Ba₂Ag₃Sb₅ [C2/c]; r2SCAN+rVV10; mean net atomic charge of Ba from Bader analysis: 1.34 e; mean net atomic charge of Ag from Bader analysis: -0.27 e; mean net atomic charge of Sb from Bader analysis: -0.38 e
Mg4Ag3In2 [C2/m]; r2SCAN; mean net atomic charge of Mg from Bader analysis: 1.51 e; mean net atomic charge of Ag from Bader analysis: -1.23 e; mean net atomic charge of In from Bader analysis: -1.16 e
KPbMnBr₅ [C2/c]; r2SCAN+U+rVV10; mean net atomic charge of K from Bader analysis: 0.87 e; mean net atomic charge of Pb from Bader analysis: 1.22 e; mean net atomic charge of Mn from Bader analysis: 1.32 e; mean net atomic charge of Br from Bader analysis: -0.68 e
MnZr(BO₃)₂ [R3̄]; r2SCAN+U; mean net atomic charge of Mn from Bader analysis: 1.61 e; mean net atomic charge of Zr from Bader analysis: 2.76 e; mean net atomic charge of B from Bader analysis: 2.42 e; mean net atomic charge of O from Bader analysis: -1.54 e
Mg₂AgSn₂ [Cmmm]; r2SCAN; mean net atomic charge of Mg from Bader analysis: 1.52 e; mean net atomic charge of Ag from Bader analysis: -1.81 e; mean net atomic charge of Sn from Bader analysis: -0.61 e
K₃Sb₂ [C2/c]; r2SCAN+rVV10; mean net atomic charge of K from Bader analysis: 0.74 e; mean net atomic charge of Sb from Bader analysis: -1.11 e
C₁₄H₁₃PS [P2₁]; r2SCAN+rVV10; mean net atomic charge of C from Bader analysis: -0.17 e; mean net atomic charge of H from Bader analysis: 0.06 e; mean net atomic charge of P from Bader analysis: 2.61 e; mean net atomic charge of S from Bader analysis: -1.05 e
HfRh2P2 [P-3m1]; r2SCAN; mean net atomic charge of Hf from Bader analysis: 1.81 e; mean net atomic charge of Rh from Bader analysis: -0.25 e; mean net atomic charge of P from Bader analysis: -0.65 e
Au₄Sn₃Bi [Cmmm]; r2SCAN; mean net atomic charge of Au from Bader analysis: -0.73 e; mean net atomic charge of Sn from Bader analysis: 0.77 e; mean net atomic charge of Bi from Bader analysis: 0.62 e
PtAuGa₂ [C2/m]; r2SCAN; mean net atomic charge of Pt from Bader analysis: -0.91 e; mean net atomic charge of Au from Bader analysis: -0.60 e; mean net atomic charge of Ga from Bader analysis: 0.75 e
La₂CuSnSe₅ [Cmc2₁]; r2SCAN+rVV10; mean net atomic charge of La from Bader analysis: 1.81 e; mean net atomic charge of Cu from Bader analysis: 0.37 e; mean net atomic charge of Sn from Bader analysis: 1.08 e; mean net atomic charge of Se from Bader analysis: -1.01 e
Ca₂ZnSbAs [P2₁/m]; r2SCAN+rVV10; mean net atomic charge of Ca from Bader analysis: 1.44 e; mean net atomic charge of Zn from Bader analysis: 0.14 e; mean net atomic charge of Sb from Bader analysis: -1.35 e; mean net atomic charge of As from Bader analysis: -1.67 e